Calculated properties

According to DD-r²SCANH, C4CdN4PbS4 in C2, no. 5 has a computed Eg (direct) of 5.141 eV. According to r²SCAN, Ge3LaOs in I4mm, no. 107 has a ρ0λ along c of 13.36 10⁻¹⁶ Ω m². According to MGGAC, NaIrSe2 in R3m has an average electron effective mass of 0.35 mₑ. At the LDA level, Ca2IrN2Rh in Pmmm, no. 47 (on the lattice of Sr2IrRhN2) shows a DOS near EF (about ±0.2 eV) of 0.362 states/eV per atom. According to PBEsol, Cs2O8PbS2 in R-3m, no. 166 has a Debye temperature from elastic constants of 191.4 K. According to PBEsol, Fe2Pt3 in I4/mmm has an E_f of -0.20 eV per atom. At the r²SCAN level, Ba8P3Sb in Amm2, no. 38 (remark: doubtful) shows a DOS near EF (about ±0.4 eV) of 0.483 states/eV per atom. At the PBE0 level, Bi2MgNa2Sr in P-4m2, no. 115 shows a computed Eg (direct) of 1.297 eV. According to optB88-vdW, IrMo2 in P-6m2, no. 187 has a DOS near EF (about ±0.2 eV) of 0.904 states/eV per atom. At the PBEsol level, K2NaLiZn2Se4 in C222 shows a Voigt–Reuss–Hill shear modulus of 11.84 GPa, a Hill-averaged Young's modulus of 30.88 GPa, a ν_VRH of 0.304, a polycrystalline longitudinal sound velocity of 3.298 km/s and a speed of sound (shear waves, polycrystal) of 1.751 km/s. At the Stillinger-Weber (force field) level, Hg4S2SeTe in I-4, no. 82 shows a C44 of 24.00 GPa, a ν_VRH of 0.344, a polycrystalline longitudinal sound velocity of 3.215 km/s, a speed of sound (shear waves, polycrystal) of 1.569 km/s and a Debye temperature from elastic constants of 173.2 K. According to HSE06+D3(BJ), Mo2Se3Te in P-6m2 (remark: without LO-TO splitting) has a highest optical phonon frequency at Γ of 374 cm^-1. According to RPA@r²SCAN, AlIrLi2O4 in P2/m, no. 10 has an E_f of -2.09 eV per atom. At the r²SCAN+rVV10 level, AlGaN2 in Pmc2_1, no. 26 (remark: doubtful: it includes the strain energy of another functional's geometry) shows an enthalpy of mixing ΔH_mix from the P63mc end members AlN and GaN of 3.127 meV per atom. According to LDA, Mo2PtRh in Cmmm, no. 65 has a DOS near EF (about ±0.2 eV) of 0.733 states/eV per atom and a Fermi velocity averaged over the Fermi surface of 4.710 10⁵ m/s. At the HSE06+D3(BJ) level, SSe3Ti2 in Pm, no. 6 (+3% uniaxial strain along [100]) shows a volume per atom of 20.2 A^3/atom. At the PBEsol level, S3SeSn2 in Imm2, no. 44 shows a computed electronic band gap of 0.58 eV. According to HSE06, Co2RuTa in P4/mmm, no. 123 has a computed electronic band gap of 0.00 eV. At the PBEsol level, Al2InNiTi3Zn2 in Amm2, no. 38 shows a DOS near EF (about ±0.2 eV) of 0.729 states/eV per atom, a Voigt–Reuss–Hill shear modulus of 69.47 GPa, a Hill-averaged Young's modulus of 175.9 GPa, a ν_VRH of 0.266, a polycrystalline longitudinal sound velocity of 5.973 km/s and a speed of sound (shear waves, polycrystal) of 3.374 km/s. According to PBEsol, GaIn2P3 in P3m1, no. 156 (-1.5% biaxial strain in the (0001) plane) has a volume per atom of 23.1 A^3/atom. According to HSE06, Cu4LiNb in F-43m, no. 216 (on the lattice of NbPdCu4) has a DOS near EF (about ±0.2 eV) of 0.519 states/eV per atom. According to r²SCAN+D3(BJ), Be2N3Sb in Cmc2_1, no. 36 (at 10 GPa) has a volume per atom of 9.1 A^3/atom. According to r²SCAN, CaAl3Au4 in P4/mmm has a computed electronic band gap of 0.00 eV. According to rVV10, S2SnTe2W in P-6m2, no. 187 has a volume per atom of 24.8 A^3/atom.